Computed values

## alpha-Al2O3 [R-3c], Li on Al's site, charge -1, spin 1/2, about C1 symmetry, nucleus: O with 3 Al at 1.80 to 1.86 Å and 1 Li at 2.23 Å, 2.69 Å from the atom with the most spin
r2SCAN on HSE06 geometries results
¹⁷O CQ: 3.58 MHz
Voronoi spin population of the atom: 0.032 electrons